Computed values

## (CH3)2NNH2* dissociation into N(CH3)2* and NH2* on Mo(110) with 2.9 preadsorbed (CH3)3CN per nm², 1.75 nm² cell
optB88-vdW//rev-vdW-DF2 results
remark: the same calculation in rev-vdW-DF2 missed its lab check on clean surfaces' barriers
activation barrier from the adsorbed reactant: 0.34 eV

## reaction Ru(C6H6)(tmm)* → Ru(C6H6)* + tmm* on Ru(0001) precovered with 7.5 NH per nm², 1.59 nm² cell, tmm: trimethylenemethane
harmonic transition-state theory on optB88-vdW//rev-vdW-DF2 results
remark: the same calculation in rev-vdW-DF2 missed its lab check on clean surfaces' barriers; the layer has a lower arrangement that the search missed; the barrier may be too high, as the path starts above the reactants' lowest state; may be too fast, as any rise to the separated fragments isn't counted
log10 of the forward rate constant in s⁻¹ (200 °C): -9.8
log10 of the forward rate constant in s⁻¹ (300 °C): -6.0
log10 of the forward rate constant in s⁻¹ (400 °C): -3.4
log10 of the reaction probability per collision from the gas (300 °C, if the layer doesn't block it): -15.9

## CH2CHCH2 on the Si-terminated (111) surface of NiSi2 precovered with 15.6 Ni/nm², 1.15 nm² cell
rev-vdW-DF2 results
remark: this method missed its lab check on clean surfaces
formation energy (against CH4(g) and H2(g)): 2.35 eV
change in adsorption energy from the clean surface (positive if weaker): 0.15 eV

## cubic Y2O3, nearest-neighbor Ca(Y)–F(O) pair, in its lowest form at each charge
DD-r2SCAN results
remark: not checked against measurements
relaxation volume (charge +1, Fermi level at the valence band top): 4.0 Å³
relaxation volume (charge +1, Fermi level at the conduction band bottom): 8.6 Å³

## amorphous oxide of In and Zn in the atomic ratio 5:1, O atom (bonded to 2 In and 2 Zn at 1.99 to 2.30 Å), defect-free, quenched sample 7
HSE06 on r2SCAN geometries results
remark: such values missed their lab check; a learned potential made the glass
quadrupole coupling C_Q of ¹⁷O: 4.02 MHz

## Al solute at the Ir(111)∥BLG coincidence-lattice interface, one solute atom per 0.83 nm², matched at 13:16 surface cells, rotated by 13.9°, graphene strained by -0.5% and -0.5%
rev-vdW-DF2 results
remark: not checked against measurements; an idealized interface, with no sites tried inside the graphene
segregation energy from a substitutional site in bulk Ir (negative if bound) (most stable site): -0.46 eV

## amorphous oxide of Ga and Zn in the atomic ratio 1:1, Zn atom (bonded to 4 O; 2.99 Å from the defect) at interstitial H (charge +1; as a hydroxyl; nearest metals Zn at 2.4 Å, Ga at 2.4 Å, Zn at 2.4 Å, Ga at 2.6 Å and Zn at 3.0 Å)
HSE06 on r2SCAN geometries results
remark: such values missed their lab check; a learned potential made the glass
quadrupole coupling C_Q of ⁶⁷Zn: 5.7 MHz

## aqueous Si–N hydrolysis of the Si(NH2)2(OH)-NHSiH3 cluster model of SiN_x with water as the attacking species, no further explicit waters, etchant at 1 mol/L, associative path
ωB97M-V/SMD//B3LYP-D4 results
remark: this method missed its lab check; the change with temperature is unreliable; probably overstates the barrier, as another protonated group would leave first; ωB97M-V's Si-N barriers are far below those from measured etch rates
Gibbs energy barrier at 80 °C (largest rise from the reactants or any minimum reached first): 100.8 kJ/mol
log10 of the Eyring rate per bond in s⁻¹ (80 °C, in pure water): -2.0
Gibbs energy barrier at 160 °C (largest rise from the reactants or any minimum reached first): 107.9 kJ/mol
log10 of the Eyring rate per bond in s⁻¹ (160 °C, in pure water): -0.1

## bare monoclinic HfO2(001), ordered monolayer of the thiol C7H8S (R-SH → RS* + H*, R = benzyl, H* on a surface anion), 3.79 molecules per nm², 2 per cell
rev-vdW-DF2 results
mean number of bonds to the surface: 2 per molecule
mean bond length from the molecule's S to the surface's Hf: 2.75 Å

## c-BN, nearest-neighbor Ca(B)–V(B) pair, in the lowest form on its migration path
r2SCAN results
remark: not checked against measurements
relaxation volume (charge -4, Fermi level at the valence band top): 20.5 Å³
relaxation volume (charge -4, Fermi level at the conduction band bottom): 18.3 Å³

## C (Fd-3m), Fe on C's site, charge -1, spin 1/2, about C3v symmetry, nucleus: C with 3 C at 1.49 Å and 1 Fe at 1.75 Å, 1.75 Å from the atom with the most spin
r2SCAN on HSE06 geometries results
net spin on the atom (in its Voronoi cell): 0.149 electrons

## gaseous PF2Cl, name: chlorodifluorophosphine
binary-encounter-Bethe (BEB) theory on G0W0 levels//ωB97X-D3(BJ) results
remark: this method missed its lab check
peak total electron-impact ionization cross section: 8.15 Å²